First-principles data

With r2SCAN+rVV10, we obtain for I incorporated on the Te sublattice (ITe) in α-As₂Te₃ in C2/m (4i site, CN = 3 (As), mean d = 2.82 Å) a Bader charge of the I atom (defect charge +1) of -0.18 e and a Bader charge of the I atom (defect charge -1) of -0.40 e.